1. nitrogen substituting for oxygen in amorphous indium gallium zinc oxide (In:Ga:Zn = 1:3:2), site: O, original first shell: 3 Ga at 1.86/1.87/2.19 Å + 1 In at 2.30 Å: DD-PBE0 (remark: a learned potential made the glass; not checked against measurements, and a related check on crystals missed; a single hole may be bound too weakly; one site in one model; includes a lasting rearrangement of the glass) (+1/0) donor level below the conduction band 1.21 eV, (+1/0) donor level above the valence band 2.69 eV
2. gas-phase dissociative ionization e⁻ + CHF2CHF → CHF=CHF + F⁺ + 2 e⁻, parent molecule: 1,2,2-trifluoroethyl radical: ωB97M-V//ωB97X-D3(BJ) (remark: not checked against measurements) thermodynamic threshold energy at 0 K 19.84 eV
3. amorphous Ga-Zn-O with Ga:Zn = 5:1, hydroxyl's H at interstitial H (charge -1; with two electrons trapped on metals): HSE06 on r2SCAN geometries (remark: such values missed their lab check, which had only other elements; a learned potential made the glass; some sites may ionize in a larger cell; some sites include a lasting rearrangement of the glass; most sites are probably less stable than at charge +1) mean abs(C_Q) for ²H over 8 sites 0.281 MHz, smallest absolute ²H quadrupole coupling constant C_Q among 8 sites 0.263 MHz, max. absolute ²H QCC (C_Q, 8 sites) 0.302 MHz, ²H NQCC (C_Q) magnitude scatter (1σ, N = 8 sites) 0.012 MHz, size of the quadrupole coupling C_Q of ²H (mean over the 4 sites where its O is bonded to 2 Ga) 0.277 MHz, site-averaged ²H NMR quadrupolar coupling magnitude C_Q (3 sites whose oxygen is bonded to 1 gallium and 1 zinc neighbours) 0.290 MHz
4. La2O3 (0001) facet (hexagonal phase, hydroxylated with OH, rearranged) with Cl in place of OH at an areal density of 5.0 nm⁻², A = 1.20 nm² per surface cell: r2SCAN+rVV10 (remark: a rebuilt layer, which a real surface needn't reach; from a provisional projection) mean ICOHP in the starting surface of the lanthanum–oxygen back bonds that remain intact, surface La subsequently bonded to 2 added Cl -3.24 eV, average La-O back-bond ICOHP after surface modification (unbroken bonds, surface La with 2 added Cl) -3.01 eV
5. 180° domain wall on the (010) plane of Pca2_1 HfO2, with the tetragonal pattern reversed and the polar layers in register, which is locally Pbca, strained across the polar axis by -3% along a and 0% along b: HSE06 on r2SCAN+rVV10 geometries (remark: not checked against measurements) domain-wall energy -44.8 mJ/m², Eb for moving the whole wall by one step via oxygen crossing the cation plane 280.9 mJ/m²
6. a-Si3N4 with NH2 and NH surface densities of 4.3 and 4.3 nm⁻², band of the symmetric N-H stretch of hydrogen-bonded NH2 bonded to Si (mixed with the antisymmetric N-H stretch of weakly hydrogen-bonded NH2 bonded to Si; one mode per cell), A_cell = 1.2 nm²: GGA-PBEsol (remark: one small patch, and a learned potential made the glass) average interatomic distance in the bonds that stretch 1.021 angstrom
7. Cl⁻ production by DEA to gas-phase SiClI2 with SiI2 as the neutral fragment: B2GP-PLYP-D3(BJ)//ωB97X-D3(BJ) (remark: not checked against measurements) thermodynamic threshold energy at 0 K -0.56 eV
8. gas-phase dissociative electron attachment e⁻ + InH2(OEt) → InH2⁻ + OEt: ωB97M-V//ωB97X-D3(BJ) (remark: not checked against measurements; a structure keeps a stray imaginary mode) thermodynamic threshold energy at 0 K 1.92 eV
9. gas-phase ion-pair formation e⁻ + Ru(NMe2)2 → Ru(NMe2)⁺ + NMe2⁻ + e⁻: ωB97M-V//ωB97X-D3(BJ) (remark: not checked against measurements; a ground state's spin is unsure) thermodynamic threshold energy at 0 K 9.06 eV
10. gaseous SnCl(OH)3: PBE0-D3(BJ) permanent dipole moment 1.29 D, energy of the highest occupied molecular orbital -9.35 eV, computed H-L gap 7.20 eV, zero-point vibrational correction 106.9 kJ/mol, S°(298 K) 396 J/(mol K), wavenumber of the strongest IR-active mode in the harmonic approximation 3891 cm⁻¹
11. gaseous SiH2FCl, name: chlorofluorosilane: ωB97M-V without VV10//ωB97X-D3(BJ) permanent dipole moment 1.35 D, mean static electronic polarizability volume α′ 5.92 Å3
12. polar orthorhombic (Pca21) Hf0.5Zr0.5O2 with Ce on 6.25% of the cation sites, (001) epitaxial film, +2% biaxial strain, alloy modeled by one Hf15Zr15Ce2O64 SQS: LDA (remark: not checked against measurements) computed energy band gap (counting any defect levels) 2.06 eV
13. OH-terminated α-cristobalite SiO2(101) with 4.9 single Si-OH groups per nm², band of the skeletal bend at CH bonded to two C (mixed with the C-C stretch of CH bonded to two C; skeletal bend at C bonded to two C and Si; the higher in wavenumber of 2 such; one mode per cell) at the reacting site after the step O-H* + SiPh(OMe)3 → O-SiPh(OMe)2* + MeOH, A_cell = 1.6 nm²: GGA-PBEsol (remark: not checked against measurements; the product may have lower forms) surface-normal component of the infrared intensity per cell 0.2 km/mol
14. reaction Co(cyclo[CCHCHCHCH])* → Co* + cyclo[CCHCHCHCH]* on Co/Si-terminated CoSi(100) precovered with 15.4 Si per nm², lateral cell area: 1.17 nm²: optB88-vdW//rev-vdW-DF2 (remark: this method puts whole depositions too far uphill; the surface itself rearranges; the layer rearranges into a higher form than its reference, and a lower one may exist) reaction energy with each species adsorbed separately -0.51 eV
15. bare Cu(111), Cl atom (bonded to 3 Cu of the surface) of adsorbed atomic Cl, coverage 1.14 per nm²: PBEsol ΔSCF on r2SCAN+rVV10 geometries (remark: not checked against measurements) Cl 2p3/2 binding energy shift relative to Cl bonded to H in gas-phase HCl (work function of the adsorbate-free surface added) -4.06 eV
16. SiGe (F-43m) with Sb on 3.7% of the Si sites (8.7×10²⁰ cm⁻³), ordered alloy, periodic array of neutral dopants, at the undoped r2SCAN lattice, no spin-orbit coupling: HSE06 on r2SCAN geometries (remark: not checked against measurements) rms electron–impurity matrix element times supercell volume at momentum transfer 1.07 Å⁻¹, 0.12 eV from the band edge 32 eV Å³
17. the reaction SiF3I* → SiF3* + I* on Si-terminated C54-TiSi2(111): rev-vdW-DF2 Si–I distance in the transition state, breaking bond 2.61 angstrom, abs(ν_imag) at the TS, rigid slab 75 cm⁻¹, q_Bader(ads) at the TS -0.20 e, zero-point energy contribution to the forward activation barrier -0.02 eV
18. interstitial H in a non-crystalline In-Ga-Zn mixed oxide (In:Ga:Zn = 10:1:1 by moles of metal): HSE06 (relaxed in HSE06) (remark: a learned potential made the glass; the activation energy is too high, to judge by measurements) σEm,LR over samples, from the deepest site, q = +1 0.17 eV
19. B–O bond cleavage in B(OH)2-OSi(OH)3 (a borosilicate glass cluster model) by H2SO4 in aqueous solution, extra explicit H2O: 3, etchant: 1 mol/L, preassociated, mechanism: associative: ωB97M-V/SMD//B3LYP-D4 (remark: this method missed its lab check) reactant-complex free energy at 25 °C, referenced to the free reactants 19.1 kJ/mol, free energy of TS1 with respect to the isolated reactants at 25 °C (B–O formation with 2 H transfers) 59.8 kJ/mol, relative Gibbs energy of intermediate 1 (adduct, 25 °C, separated reactants = 0) 34.0 kJ/mol, G(TS2, 2 H transfers) − G(separated reactants) at 25 °C 48.1 kJ/mol, ΔG of the second intermediate vs. separated reactants (adduct, 25 °C) 47.8 kJ/mol, ΔG(TS3, B–O cleavage) vs. separated reactants at 25 °C 56.8 kJ/mol
20. gas-phase reaction CuCl(thf) → CuCl + THF, thf: tetrahydrofuran: ωB97M(2)//PBE0-D3(BJ) (remark: this method missed its lab check) bond dissociation energy at 298 K (as an enthalpy) 154.4 kJ/mol
21. Ru(0001) with 4.0×10¹⁴ O/cm² on its terrace, etch step *RuO + *O → RuO2(g) (the Ru is an adatom, and takes O from the terrace), A = 1.01 nm² per surface cell: RPBE//r2SCAN+rVV10 (remark: not checked against measurements; a structure isn't fully relaxed; its electronic state is in doubt; the open-shell product is less sure) overall activation barrier including product desorption (maximum energy increase from any state to a subsequent one) 3.15 eV
22. SiI2CH3* → CH3* + SiI2* on the Si-terminated (10-11) surface of hexagonal MoSi2: harmonic transition-state theory on RPBE//rev-vdW-DF2 (remark: the surface itself rearranges) log10(kf/s⁻¹) at 200 °C -2.8, log10(kf/s⁻¹) at 300 °C 0.0, log10(kf/s⁻¹) at 400 °C 2.0, log₁₀(k_−1/s⁻¹), reverse step, per site with θ = 1 for each reacting adsorbate, T = 300 °C -4.1
23. two-atom system of uncharged Al and Ba in free space, energetically most favorable electronic state identified: scalar-relativistic r2SCAN E(next) − E(lowest) for the electron configurations found at R = 2.4 Å 0.24 eV, E(next) − E(lowest) for the electron configurations found at R = 2.6 Å 0.62 eV
24. Ir deposition on an Ir(111) substrate by thermal ALD with sequential exposures to IrCl3 and then H2, doses: 10 Pa for 2 s then 100 Pa for 10 s, with 5 s purges: a mean-field microkinetic model on RPBE//rev-vdW-DF2 (worse than guessing on published processes) (remark: this model missed its lab check; no growth of Ir; that may be false, as this functional puts deposition too far uphill) net Ir GPC at 100 °C 0.00 atoms/nm²